| compound | symmetry | method | remark | result | experiment |
|---|---|---|---|---|---|
| Al2Si2O5(OH)4 | Cc | r2SCAN+rVV10 shifted to the HSE06 gap | - | refractive index at 589 nm (along a) 1.55; refractive index at 589 nm (along b) 1.56; refractive index at 589 nm (along c) 1.57 | refractive index = 1.563 (dickite, at 589 nm) |
| PrBiO₂Cl₂ | P4mm, no. 99 | DFT (r2SCAN) | 4f levels left out | calculated least direct gap 3.22 eV | - |
| TaVIr₂Si₂ | Pm, no. 6 | DFT (r2SCAN) | - | energy of formation -0.77 eV/atom | - |
| Ca₃BiP | P4/mbm, no. 127 | r2SCAN+rVV10 | - | bulk modulus 42 GPa | - |